Computed values

We ran r2SCAN meta-GGA on intermetallic YMg₂In₃ (Immm) (remark: the magnetic order is undecided) and found that its highest magnetic moment on any atom is 0.16 Bohr magnetons, its saturation magnetisation μ_0M_s is 0.03 T and its magnitude of the spin polarization at the Fermi level is 18 %.

When Ni2N (P4/mmm) is calculated with r2SCAN+rVV10, the ωp,mid/ωp,max (principal values) is 0.74, the integrated solar absorptance A_sol of an optically flat surface is 43 %, the visible light transmission (VLT) at 10 nm film thickness is 27 %, the Q_LSP (−ε′/ε″) at 633 nm is 0.00, the reflectivity at 633 nm is 47 % and the polarization-dependent reflectance difference (633 nm) is 8 points.

When ordered Mg₀.₅Zn₀.₅S (Pna2₁) (temperature: 300) is calculated with Boltzmann equation in r2SCAN, the average lattice thermal conductivity at 300 K from the Boltzmann transport equation with r2SCAN is 12.84 W/(m·K), the 300 K lattice thermal conductivity (LTC) in the lowest-κ direction from r2SCAN Boltzmann transport calculations is 12.32 W/(m·K), the max-to-min anisotropy ratio of the phonon thermal conductivity at 300 K from r²SCAN BTE calculations is 1.09, the mean relative phonon linewidth at 300 K (r2SCAN) is 1.0 % and the proportion of κL due to wave-like phonon tunnelling at 300 K (Boltzmann equation, r2SCAN) is 1.35 %.

When lithium manganese oxide (LiMn₃O₆) (Cm) is calculated with Meep, on r2SCAN with the gap of HSE06, the wire-grid extinction ratio (ER) at λ = 248 nm is 31.3 dB and the transmission of the wire grid at 248 nm is 43 %.